Relaxed structures from a DFT study of these cases:
- a 2-atom Ta cluster on TiN(111), with a full layer of NH in the places of the next N
- a single Ta adatom on TiN(111), with a full layer of NH in the places of the next N
- a 3-atom Ta cluster on TiN(111), with a full layer of NH in the places of the next N

They can include metastable forms and reference structures, such as a clean host or a free molecule. Learned potentials proposed many of the starting structures, and made any amorphous part.

A slab (H12N48O12Ta3Ti48), relaxed in RPBE with the first 48 atoms held:
123
Lattice="10.3475 0 0 -5.1737 8.9612 0 0 0 28.9" pbc="T T F"
O 1.725 0 2
O 6.898 0 2
O -0.862 1.494 2
O 4.311 1.494 2
O 1.725 2.987 2
O 6.898 2.987 2
O -0.862 4.481 2
O 4.311 4.481 2
O -3.449 5.974 2
O 1.725 5.974 2
O -0.862 7.468 2
O 4.311 7.468 2
Ti 3.449 0 2.95
Ti 8.623 0 2.95
Ti 0.862 1.494 2.95
Ti 6.036 1.494 2.95
Ti -1.725 2.987 2.95
Ti 3.449 2.987 2.95
Ti 0.862 4.481 2.95
Ti 6.036 4.481 2.95
Ti -1.725 5.974 2.95
Ti 3.449 5.974 2.95
Ti -4.312 7.468 2.95
Ti 0.862 7.468 2.95
N 0 0 4.17
N 5.174 0 4.17
N 2.587 1.494 4.17
N 7.761 1.494 4.17
N 0 2.987 4.17
N 5.174 2.987 4.17
N -2.587 4.481 4.17
N 2.587 4.481 4.17
N 0 5.974 4.17
N 5.174 5.974 4.17
N -2.587 7.468 4.17
N 2.587 7.468 4.17
Ti 1.725 0 5.389
Ti 6.898 0 5.389
Ti -0.862 1.494 5.389
Ti 4.311 1.494 5.389
Ti 1.725 2.987 5.389
Ti 6.898 2.987 5.389
Ti -0.862 4.481 5.389
Ti 4.311 4.481 5.389
Ti -3.449 5.974 5.389
Ti 1.725 5.974 5.389
Ti -0.862 7.468 5.389
Ti 4.311 7.468 5.389
N 3.441 0.004 6.641
N 0.859 1.491 6.644
N 6.032 1.492 6.645
N 3.444 2.992 6.64
N 8.621 2.987 6.65
N 6.044 4.48 6.646
N -1.718 5.97 6.645
N 3.454 5.969 6.643
N -4.306 7.47 6.637
N 0.859 7.465 6.648
N 3.448 8.959 6.644
N 0.863 4.478 6.65
Ti 5.153 -0.001 7.877
Ti 2.588 1.507 7.876
Ti 7.742 1.48 7.879
Ti -0.001 2.973 7.882
Ti 5.17 2.993 7.862
Ti -2.578 4.482 7.91
Ti 2.586 4.481 7.903
Ti 0.004 5.963 7.9
Ti 5.193 5.986 7.882
Ti -2.573 7.459 7.878
Ti 2.585 7.458 7.89
Ti 5.165 8.939 7.865
N 1.707 0.026 9.098
N 4.321 1.494 9.108
N 9.471 1.497 9.106
N 1.724 3.001 9.102
N 6.922 2.976 9.123
N 4.321 4.444 9.126
N -0.87 4.516 9.132
N -3.446 5.976 9.101
N 1.724 5.976 9.111
N 4.299 7.448 9.112
N -0.868 7.49 9.122
N 1.74 8.941 9.125
Ti 0.827 1.552 10.332
Ti 0.874 4.507 10.31
Ti 6.013 4.463 10.33
Ti 3.466 5.97 10.326
Ti 6.014 7.411 10.299
Ti 0.894 7.501 10.333
Ti 3.452 0.03 10.369
Ti 6.069 1.49 10.365
Ti 3.447 2.91 10.417
Ti -1.693 2.987 10.399
Ti -1.799 6.093 10.392
Ti 3.535 8.95 10.413
N 7.758 1.473 11.469
N 5.194 2.967 11.474
N 5.162 5.937 11.463
N 2.593 7.438 11.471
N 0.022 8.955 11.466
N 2.623 1.423 11.626
N -0.074 2.929 11.644
N -2.644 7.509 11.571
N -5.146 8.916 11.592
N 2.593 4.42 11.682
N -2.592 4.491 11.66
N -0.035 5.985 11.712
H 0.322 6.727 12.338
H 7.007 4.594 12.361
H 2.928 5.129 12.352
H 5.194 0.093 12.483
H 7.8 1.451 12.489
H 5.215 2.96 12.494
H 5.179 6.045 12.479
H 2.677 7.548 12.483
Ta -3.555 8.864 12.647
Ta 1.616 2.9 12.678
Ta -0.832 4.466 12.72
H 0.748 4.125 13.932
H 1.582 1.508 14.009
H -1.714 4.466 14.324
H -3.723 8.018 14.273

A slab (H12N48O12Ta3Ti48), relaxed in PBEsol with the first 48 atoms held:
123
Lattice="10.3475 0 0 -5.1737 8.9612 0 0 0 28.9" pbc="T T F"
O 1.725 0 2
O 6.898 0 2
O -0.862 1.494 2
O 4.311 1.494 2
O 1.725 2.987 2
O 6.898 2.987 2
O -0.862 4.481 2
O 4.311 4.481 2
O -3.449 5.974 2
O 1.725 5.974 2
O -0.862 7.468 2
O 4.311 7.468 2
Ti 3.449 0 2.95
Ti 8.623 0 2.95
Ti 0.862 1.494 2.95
Ti 6.036 1.494 2.95
Ti -1.725 2.987 2.95
Ti 3.449 2.987 2.95
Ti 0.862 4.481 2.95
Ti 6.036 4.481 2.95
Ti -1.725 5.974 2.95
Ti 3.449 5.974 2.95
Ti -4.312 7.468 2.95
Ti 0.862 7.468 2.95
N 0 0 4.17
N 5.174 0 4.17
N 2.587 1.494 4.17
N 7.761 1.494 4.17
N 0 2.987 4.17
N 5.174 2.987 4.17
N -2.587 4.481 4.17
N 2.587 4.481 4.17
N 0 5.974 4.17
N 5.174 5.974 4.17
N -2.587 7.468 4.17
N 2.587 7.468 4.17
Ti 1.725 0 5.389
Ti 6.898 0 5.389
Ti -0.862 1.494 5.389
Ti 4.311 1.494 5.389
Ti 1.725 2.987 5.389
Ti 6.898 2.987 5.389
Ti -0.862 4.481 5.389
Ti 4.311 4.481 5.389
Ti -3.449 5.974 5.389
Ti 1.725 5.974 5.389
Ti -0.862 7.468 5.389
Ti 4.311 7.468 5.389
N 3.443 0.003 6.599
N 0.86 1.491 6.601
N 6.033 1.491 6.602
N 3.446 2.993 6.597
N 8.619 2.988 6.607
N 0.863 4.479 6.607
N 6.043 4.48 6.603
N -1.718 5.971 6.603
N 3.454 5.969 6.601
N -4.306 7.47 6.594
N 0.861 7.466 6.605
N 3.447 8.958 6.601
Ti 2.59 1.506 7.801
Ti 7.745 1.478 7.808
Ti -0.004 2.978 7.808
Ti 5.172 2.989 7.795
Ti -2.578 4.485 7.836
Ti 2.587 4.479 7.829
Ti 0.002 5.967 7.829
Ti 5.191 5.982 7.811
Ti -2.576 7.463 7.808
Ti 2.587 7.459 7.82
Ti 5.165 8.94 7.793
Ti -0.016 8.96 7.806
N 1.708 0.023 8.992
N 4.322 1.493 9.006
N 9.469 1.492 8.999
N 1.727 2.998 8.994
N 6.917 2.976 9.02
N 4.322 4.446 9.025
N -0.872 4.516 9.024
N -3.447 5.975 8.999
N 1.727 5.979 9.009
N 4.3 7.447 9.011
N -0.867 7.49 9.018
N 1.739 8.942 9.026
Ti 3.459 0.028 10.23
Ti 0.823 1.546 10.185
Ti 6.067 1.487 10.233
Ti -1.703 2.978 10.25
Ti 0.878 4.506 10.164
Ti 6.018 4.464 10.208
Ti 3.467 5.968 10.202
Ti 6.012 7.407 10.165
Ti 0.891 7.498 10.208
Ti 3.454 2.915 10.277
Ti -1.796 6.091 10.254
Ti 3.526 8.948 10.275
N 7.759 1.474 11.311
N 5.192 2.968 11.318
N 5.164 5.939 11.313
N 2.593 7.436 11.319
N 0.02 8.954 11.313
N 2.621 1.43 11.447
N -2.648 7.514 11.404
N -5.143 8.92 11.414
N -0.073 2.928 11.451
N 2.586 4.423 11.494
N -2.59 4.492 11.479
N -0.029 5.982 11.518
H 7.011 4.592 12.194
H 2.905 5.145 12.17
H 0.34 6.723 12.153
H 5.18 0.097 12.333
H 7.819 1.467 12.334
H 5.207 2.958 12.342
H 5.197 6.077 12.329
H 2.688 7.564 12.331
Ta -3.551 8.887 12.448
Ta 1.61 2.903 12.469
Ta -0.825 4.457 12.503
H 0.743 4.138 13.69
H 1.524 1.507 13.779
H -1.683 4.386 14.105
H -3.727 8.071 14.075
